First-principles data

a switching path (energies and Berry phases in r2SCAN+D4) predicts that Bi2 Ge3 Se6 [No. 8] has an intrinsic ferroelectric switching field Esw of 6.8 MV/cm.

r2SCAN+rVV10 predicts that O1 Ti1 W2 [No. 129] has a magnetization M of 0.00 Bohr magnetons per atom.

As measured, Ge1 Pb2 S4 (α, monoclinic, P21/c) has a band gap of 2.29 eV. DD-r2SCANH with spin-orbit coupling predicts that Ge1 Pb2 S4 [No. 4] has a calculated VBM–CBM gap of 2.27 eV.

r2SCAN+U predicts that Al1 Co4 Cu5 O10 [No. 166] has an atomic volume of 9.9 A^3/atom.

derived from AMSET without the carriers' screening of phonons (r2SCAN's bands fitted to HSE06's, with spin-orbit coupling), and from the phonons' Boltzmann equation (r2SCAN) predicts that BaSnGeSbAs [P42] (temperature: 300, bands: hse06, carriers: electrons, doping: 19) has a peak n-type ZT at room temperature with the calculated lattice thermal conductivity of 0.67.

r2SCAN gives the (010) surface of MgAl3As3Te [Pmn21] an ionisation energy of 5.45 eV.

the Boltzmann equation for a metal (r2SCAN, scaled by Ziman's formula, with PBEsol's spin-orbit correction) gives Th3PaC4 [C2/m] (spin-orbit: if heavy) an electrical resistivity due to phonon scattering at 77 K in the Ziman approximation, using r2SCAN with any correction for spin-orbit interaction of 8.12 μΩ-cm.

r2SCAN gives the (110) surface of PtCu3 [Pm-3m] a specific surface energy of 1.88 J m⁻².

r2SCAN predicts that Cu9 Zn5 [No. 166] has an rms Fermi velocity of 11.01 10⁵ m/s, an a-axis plasma frequency of 8.16 eV, a b-axis plasma energy ħω_p of 8.16 eV and a c-axis plasma energy ħω_p of 8.35 eV.

r2SCAN predicts that Pd3Zn2 [Cmmm] has a formation enthalpy of -0.50 eV/atom.

r2SCAN gives Be1 S1 Se7 V4 [No. 160] (temperature: 300) (remark: without scattering by spins) a r2SCAN-BTE phonon thermal conductivity at room temperature, maximised over all directions of 10.05 W/(m·K), a κL (avg., isotopically pure, 300 K, r2SCAN-BTE) of 10.07 W/(m·K), a κ_lat along the a axis at room temperature from the phonon Boltzmann equation in r2SCAN of 9.82 W/(m·K), a κL along b at room temperature (r2SCAN, phonon BTE) of 9.82 W/(m·K) and a lattice thermal conductivity along [001] at room temperature obtained by solving the BTE with r2SCAN force constants of 10.05 W/(m·K).

r2SCAN predicts that LaNiC [P42/mmc] has a ρ of 6.71 g/cm³, a signed distance to the hull of all other phases (positive above) of -17 meV per atom, an atomisation energy per atom of 5.73 eV/atom and an electronic DOS g(EF) of 0.37 per eV per atom.

HSE06 predicts that Cd1 In1 P1 S1 [No. 160] (temperature: 300) has a phonon thermal conductivity in the direction of highest conductivity at room temperature from HSE06 Boltzmann transport calculations of 20.34 W/(m·K), a direction-averaged LTC in the isotopically pure limit at room temperature (phonon BTE at the HSE06 level) of 20.81 W/(m·K), a proportion of heat-carrying phonon scattering due to 4-phonon interactions at room temperature (Peierls-Boltzmann equation, HSE06 hybrid functional) of 21.1 %, a MFP below which phonons contribute 50% of κ_lat at room temperature (HSE06, BTE) of 271.5 nm, a 300 K lattice thermal conductivity (LTC) along a from the Peierls–Boltzmann equation using HSE06 of 20.34 W/(m·K) and a bb component of the lattice thermal conductivity tensor at room temperature (BTE with HSE06 force constants) of 20.34 W/(m·K).

r2SCAN+rVV10 gives Al2 Ge7 Se1 [No. 119] an atomic volume of 23.1 A^3/atom.

PBEsol gives sodium magnesium orthophosphate [No. 173] a ρ of 2.57 g/cm³.

r2SCAN+rVV10 gives Cs3K2SnP3 [P21/c] an incompressibility of 22 GPa.

r2SCAN predicts that the (20-25) surface of Ca2MgPd3 [R-3m] has an electron work function of 3.07 eV.

Boltzmann equation in PET-MAD, on a structure that the potential relaxed and DFT didn't gives Ga1 Se1 Si1 [No. 166] (temperature: 300) an orientationally averaged κph at room temperature from the BTE with MLIP force constants of 31.08 W/(m·K), an average isotopically pure lattice thermal conductivity at room temperature (BTE, machine-learning potential) of 33.77 W/(m·K), a mean relative phonon linewidth at room temperature (BTE, machine-learning potential) of 0.60 %, a κC/(κP + κC) at room temperature (phonon BTE, ML potential) of 0.18 %, a MLIP-BTE ratio of four-phonon to total scattering for heat-conducting modes at room temperature of 9.5 % and a phonon mean-free-path at a normalised accumulated thermal conductivity of 0.5 at room temperature (Peierls–Boltzmann equation, ML interatomic potential) of 234.1 nm.

r2SCAN+U predicts that murdochite-type Mg6MnO8 has a formation enthalpy of -2.85 eV/atom.

HSEsol predicts that Al1 Ga1 Si2 Tc2 [No. 5] has a magnetization M of 0.00 Bohr magnetons per atom.

r2SCAN+U gives KNiO2 [Pbca] a ρ of 3.63 g/cm³ and a signed distance to the hull of all other phases (positive above) of 65 meV per atom.

r2SCAN predicts that a (201) slab of Ba1 F1 Te1 [No. 129] has an ionisation energy of 3.58 eV.

HSE06 gives HfZr2N4 [I-42d] a calculated Eg^dir of 1.64 eV.

r2SCAN+U predicts that Cu3 Ge1 Li5 O12 Ti3 [No. 2] has a low-frequency dielectric constant of 19.3.